Formula & Space group & Method & Elastic shear modulus [GPa] & E-modulus [GPa] & Poisson ratio & ρ [g/cc] & Bulk modulus [GPa] & A$_U$ & experiment \\
\hline
TaZn$_3$Ga$_3$ & R$\bar{3}$m, #166 & r²SCAN & 67.6 & 169 & 0.25 & 8.38 & 110 & 0.37 & - \\
SrZnZr$_2$N$_4$ & Cmcm, #63 & r²SCAN & 102 & 253 & 0.25 & 6.13 & 166 & 0.33 & - \\
SrCa2RhO5 & Immm & r²SCAN & 65.5 & 169 & 0.29 & 4.87 & 134 & 2.0 & - \\
Zr$_6$CI$_{12}$ & R$\bar{3}$, #148 & r2SCAN+rVV10 & 16.2 & 38.6 & 0.19 & 5.60 & 20.7 & 0.14 & - \\
Mg$_2$VO$_3$ & Immm, #71 & r2SCAN+U & 126 & 305 & 0.21 & 4.27 & 173 & 0.03 & - \\
MgGaAlS$_4$ & I$\bar{4}$, #82 & r²SCAN & 24.2 & 61.5 & 0.27 & 2.67 & 44.5 & 1.3 & - \\
Na$_2$Mn$_2$S$_3$ & C2/c, #15 & r²SCAN & 19.0 & 49.1 & 0.29 & 2.83 & 38.0 & 0.30 & - \\
Ni$_2$VGe & P2$_1$/m, #11 & r²SCAN & 59.1 & 158 & 0.33 & 8.12 & 149 & 2.4 & - \\
LiBO$_2$ & I$\bar{4}$2d, #122 & r²SCAN & 121 & 294 & 0.22 & 2.90 & 172 & 1.0 & LiBO2 (P21/c): density 2.18 g/cm³ \\
NiGe$_2$ & Pnnm, #58 & r²SCAN & 61.3 & 157 & 0.28 & 7.37 & 116 & 0.94 & - \\
MgGeF4 & C2 & r2SCAN+rVV10 & 14.8 & 37.9 & 0.28 & 3.50 & 27.7 & 3.4 & - \\
Ti$_2$TaNb$_2$B$_6$ & Cmmm, #65 & r²SCAN & 222 & 520 & 0.17 & 7.64 & 264 & 0.09 & - \\
CaLa3Y2Se6 & C2/m & r2SCAN+rVV10 & 37.4 & 96.3 & 0.29 & 5.88 & 75.2 & 2.8 & - \\
Rh$_2$CuZn$_3$ & Cmmm, #65 & r²SCAN & 72.5 & 191 & 0.31 & 9.86 & 172 & 1.2 & - \\
Ta$_5$Nb & Cmmm, #65 & r²SCAN & 61.7 & 168 & 0.36 & 15.3 & 198 & 0.03 & - \\
CoRh$_2$IrAl$_4$ & R$\bar{3}$m, #166 & r²SCAN & 101 & 261 & 0.29 & 9.06 & 205 & 0.59 & - \\
Ba$_2$CuAu$_3$ & Fmmm, #69 & r²SCAN & 20.2 & 53.4 & 0.32 & 9.35 & 47.6 & 0.27 & - \\
C12H21NO4 & P1 & r2SCAN+rVV10 & 5.2 & 13.3 & 0.28 & 1.28 & 9.4 & 4.2 & - \\
AuClTe2 & #63 & r2SCAN+rVV10 & 19.5 & 51.1 & 0.31 & 7.59 & 41.1 & 3.2 & - \\
Rb$_2$SnAs$_2$ & Ibam, #72 & r2SCAN+rVV10 & 7.2 & 19.3 & 0.35 & 4.07 & 21.1 & 5.1 & - \\
Ba$_5$Ge$_2$Te$_2$ & Cmce, #64 & r2SCAN+rVV10 & 18.0 & 45.4 & 0.26 & 5.26 & 32.0 & 0.38 & - \\
In$_2$Te & Cmcm, #63 & r2SCAN+rVV10 & 16.5 & 42.7 & 0.29 & 6.62 & 34.2 & 3.8 & In2Te (phase not stated): density 6.47 g/cm³ \\
Mn$_2$Ru(CN)$_6$ & P$\bar{3}$1m, #162 & r²SCAN & 29.1 & 76.7 & 0.32 & 2.88 & 65.7 & 1.6 & - \\
Ca$_3$RuGa$_3$Ge$_2$ & P$\bar{6}$2m, #189 & r²SCAN & 38.2 & 97.0 & 0.27 & 5.31 & 69.5 & 0.63 & - \\